DFT results

r2SCAN+rVV10 run on Ba3IrSr2 (space group C2/c) finished: principal EFG component Vzz at the Sr site = -4.39 ×10²¹ V/m², asymmetry parameter of the electric field gradient at Sr = 0.31, magnitude of e²qQ/h at the Sr site = 32.4 MHz, highest pure quadrupole resonance frequency of strontium = 5.36 MHz, principal EFG component Vzz at the Ir site = 10.5 ×10²¹ V/m², asymmetry parameter of the electric field gradient at Ir = 0.74